DFT results

r²SCAN with HSE06 band edges gives interstitial Ta in Ga7AlAs8 (F-43m) (an ordered alloy, with the pure elements as reservoirs) (remark: a lower state may be missing; not checked against measurements) a formation energy with Fermi level in mid gap of 3.87 eV and a most stable charge with Fermi level in mid gap of 2 e.

r²SCAN with HSE06 band edges predicts that Ir on Al's site in Al7BN8 (Cm) (an ordered alloy, on the 4b site with 4 N neighbours at a mean 1.90 Å, in the growth that favours it most, with chemical potentials relative to the elements of 0 eV for Ir and -2.23 eV for Al) (remark: the host itself is unstable; the chemical potentials are unsure; not checked against measurements) has a formation energy with Fermi level in mid gap of 4.80 eV.

r²SCAN with HSE06 band edges gives the point defect Au$_{i}$ in ordered Ga$_{0.25}$Al$_{0.75}$P (P$\bar{4}$3m) (atomically ordered alloy, each species in equilibrium with its pure elemental phase) (remark: a lower state may be missing; not checked against measurements) a formation energy with Fermi level in mid gap of 2.51 eV and a most stable charge with Fermi level in mid gap of 1 e.

HSE06 hybrid DFT predicts that the point defect Mg$_{i}$ in ordered AlSb$_{0.75}$As$_{0.25}$ (P$\bar{4}$3m) (atomically ordered alloy, each species in equilibrium with its pure elemental phase) (remark: a lower state may be missing; not checked against measurements) has a formation energy with Fermi level in mid gap of 0.84 eV, a most stable charge with Fermi level in mid gap of 2 e and a formation energy with Fermi level at valence band top (charge +2) of -0.58 eV.